Computed values

HfB2 in P6/mmm, structure type AlB2, tensile axis ∥ [2-1-10], other σij = 0 | DFT (r2SCAN) (remark: not checked against measurements; in r2SCAN an instability sets in before the peak) | nominal tensile strain at the stress maximum 25 %